Simulation summary

PET-OMat-S (machine-learned potential) gives AlInN7Sc4Y in Imm2 (remark: doubtful: the cell and its end members may not have kept one structure) an Y2Sc4AlN7–In2Sc4AlN7 mixing energy (Imm2 endmembers as reference) of 7.327 meV/atom.